## amorphous In-Ga-Zn-O (In:Ga:Zn = 1:1:2), O atom (of a hydroxyl; neighbours Ga at 1.87 Å (which has 4 O), Zn at 1.93 Å (4 O); H at 1.012 Å; 1.01 Å from the defect) at interstitial H (charge +1; as a hydroxyl; nearest metals Zn at 2.3 Å, Ga at 2.4 Å, Ga at 2.7 Å, Zn at 2.9 Å and Zn at 3.1 Å)
r2SCAN with a full core hole results
remark: such values missed their lab check; a learned potential made the glass; includes a lasting rearrangement of the glass
shift of the onset of the O K-edge absorption (relative to the same atom without the defect): 1.64 eV
shift of the centroid of the O K-edge absorption (relative to the same atom without the defect): 1.18 eV

## seventh transition state in the aqueous cleavage of the Si-N bond of Si(NH2)3-NHSi(OH)3 (a cluster model of silicon nitride) by HF with H3O⁺, 3 further explicit waters, etchant at 1 mol/L, its parts already together, associative path; at this point: H transfer
ωB97M-V/SMD//B3LYP-D4 results
Si-N Wiberg bond order (bond to the leaving group): 0.46
intrinsic atomic orbital charge on the central Si: 1.78 e
intrinsic atomic orbital charge on the leaving N: -0.95 e

## aqueous cleavage of the As-O bond of As(OH)2-OAs(OH)2 (a cluster model of the native oxide of a III-V compound of As) by H2O2 (keeping its O-O bond), 3 further explicit waters, etchant at 1 mol/L, direct path with no adduct
ωB97M-V/SMD//B3LYP-D4 results
remark: this method missed its lab check
Gibbs energy of the reactant complex relative to the separated reactants (25 °C): 17.7 kJ/mol
Gibbs energy of the transition state relative to the separated reactants (As-O forms, As-O breaks and H transfer, 25 °C): 88.5 kJ/mol
Gibbs energy of the product complex relative to the separated reactants (25 °C): 26.1 kJ/mol

## amorphous In-Ga-Zn-O (In:Ga:Zn = 3:1:2), O atom (bonded to 3 In at 2.05 to 2.13 Å), defect-free, quenched sample 7
DFT (r2SCAN) results
remark: such values missed their lab check; a learned potential made the glass
quadrupole coupling C_Q of ¹⁷O: 3.66 MHz
field-gradient asymmetry η: 0.40

## reaction cyclo[CH2CH2CH2CH2CH2]* → cyclo[CH2CH2CH2CH2CH]* + H* on Si-terminated CoSi2(111)
harmonic transition-state theory on rev-vdW-DF2 results
remark: this method missed its lab check on barriers
log10 of the forward rate constant in s⁻¹ (200 °C): 1.9
log10 of the forward rate constant in s⁻¹ (300 °C): 3.6
log10 of the forward rate constant in s⁻¹ (400 °C): 4.8
log10 of the backward rate constant in s⁻¹ (300 °C, per site at unit coverages): 2.8
log10 of the reaction probability per collision from the gas (300 °C): -8.9

## amorphous Al2O3 with 7.2×10¹⁴ OH/cm², bis(ethylcyclopentadienyl)ruthenium adsorbed on a full inhibitor layer of acetic acid (bound by AcOH + OH* → C2H3O2* + H2O; 5.4 per nm²), 1.11 nm² cell
transition-state theory on r2SCAN+rVV10 results
remark: not checked against measurements; crowded by its periodic images; one patch of a glass that a learned potential made; the reference layer relaxed to a lower form; the slab has a lower form; with estimated vibrations
Arrhenius activation energy of molecular desorption (250 °C): 0.71 eV
log10 of the prefactor of molecular desorption in s⁻¹ (250 °C): 18.2
log10 of the rate constant of molecular desorption in s⁻¹ (150 °C): 9.8
log10 of the rate constant of molecular desorption in s⁻¹ (250 °C): 11.4
log10 of the rate constant of molecular desorption in s⁻¹ (350 °C): 12.5

## Al (Fm-3m), Y on Al's site at the coherent twin boundary on (111)
r2SCAN (VASP) results
Bader charge of Y (on the site nearest the fault plane): 1.2 e
shortest Y-Al distance (on the site nearest the fault plane): 2.922 Å
displacement of Y off its site (on the site nearest the fault plane): 0.00 Å
Bader charge of Y (far from the fault): 1.1 e
shortest Y-Al distance (far from the fault): 2.919 Å
displacement of Y off its site (far from the fault): 0.00 Å

## BaAlGeF (P4/nmm), r2SCAN structure
PBEsol + Boltzmann transport with a constant mean free path results
remark: not checked against measurements
transverse orbital magnetoresistance Δρ/ρ (averaged over three axes, with field times mean free path at 100 T nm): 6.3 %
transverse orbital magnetoresistance Δρ/ρ (averaged over three axes, with field times mean free path at 1000 T nm): 180 %
longitudinal orbital magnetoresistance Δρ/ρ (averaged over three axes, with field times mean free path at 100 T nm): 4.7 %
longitudinal orbital magnetoresistance Δρ/ρ (averaged over three axes, with field times mean free path at 1000 T nm): 39 %

## diamond (C), substitutional Mo impurity (Mo_C)
DFT (r2SCAN) results
remark: the spin is unsure
unpaired electrons (charge +2): 0.0
unpaired electrons (charge +1): 1
unpaired electrons (charge 0): 2
unpaired electrons (charge -1): 1
local moment on the Mo atom (charge +1, in its PAW sphere): 0.85 μB
local moment on the Mo atom (charge 0, in its PAW sphere): 1.64 μB

## HfO2(-111) (monoclinic, clean surface), surface Hf atom (bonded to 6 O, and to F of the adsorbate; 1.1 Å below the adsorbate-free surface's top heavy atom) beside intact adsorbed hexafluoroacetylacetone (enol), coverage 0.76 per nm²
HSE06 ΔSCF on r2SCAN+rVV10 geometries results
remark: its lab check passed, but had no case like this; its calibration, in a metal, may not carry over; at best metastable, as a reacted form is lower; less sure for a transition metal in a compound
core-level Hf 4f7/2 binding energy (from the vacuum level of the adsorbate-free surface, calibrated to one measured line): 21.72 eV

## α-cristobalite SiO2(101) surface with 4.9 single silanol groups per nm², surface O atom (bonded to H and Si, and to Mo of the adsorbate; 0.3 Å below the adsorbate-free surface's top heavy atom) beside the adsorbed product of the step O-MoOCl3* + H → O-MoOCl2* + HCl (earlier: MoOCl4 binds at O-H and loses Cl as HCl), coverage 0.61 per nm²
HSE06 ΔSCF on r2SCAN+rVV10 geometries results
remark: its lab check passed, but had no case like this; the product may have lower forms
core-level O 1s binding energy (from the vacuum level of the adsorbate-free surface, calibrated to one measured line): 539.39 eV
core-level O 1s binding-energy shift (relative to the substrate's own line): 1.43 eV

## MoO2Cl surface species on an MoSi2(112) slab (tetragonal, Si-terminated)
rev-vdW-DF2 results
remark: the surface itself rearranges
zero-point energy change on adsorption: 0.04 eV
net Bader charge on the adsorbate: -1.77 e
work function change on adsorption (one adsorbate per 1.24 nm²): 0.69 eV
highest harmonic wavenumber of the adsorbate: 613 cm-1

## gaseous Ni(dmamp)2, dmamp: 1-dimethylamino-2-methyl-2-propoxo
ωB97M-V//PBE0-D3(BJ) results
remark: a ground state's spin is unsure
energy of the triplet relative to the singlet: 19.2 kJ/mol

## cyclo-CH2CH2CH2CHCH/IrAl(110) (Al/Ir termination)
rev-vdW-DF2 results
remark: this method missed its lab check on binding energies
harmonic free energy of adsorption at 10 Pa (200 °C): -0.04 eV
harmonic free energy of adsorption at 10 Pa (300 °C): 0.24 eV
harmonic free energy of adsorption at 10 Pa (400 °C): 0.51 eV

## amorphous In-Ga-Zn oxide (In:Ga:Zn = 1:2:1), Ga atom (bonded to 4 O; 3.66 Å from the defect) at interstitial H (charge +1; as a hydroxyl; nearest metals Ga at 2.3 Å, Zn at 2.4 Å, Ga at 2.5 Å, Zn at 2.7 Å and Ga at 2.9 Å)
HSE06 on r2SCAN geometries results
remark: such values missed their lab check; a learned potential made the glass
quadrupole coupling C_Q of ⁷¹Ga: 25.0 MHz

## amorphous TiO2 with 4.1×10¹⁴ OH/cm², tricarbonyl(1,3-cyclohexadiene)ruthenium adsorbed, 1.46 nm² cell, gas at 10 Pa
transition-state theory on ωB97M-V//r2SCAN+rVV10 results
remark: not checked against measurements; one patch of a glass that a learned potential made
log10 of the equilibrium fractional coverage by the intact molecule, ignoring reactions (250 °C): -5.7